First-principles data

vdW-DF2 predicts that YHSe2 in P2_1/m has a formation energy of -1.29 eV atom⁻¹.
DFT (PBEsol) gives Y4CoNi2Ga in Pmm2 a formation energy of -0.40 eV atom⁻¹.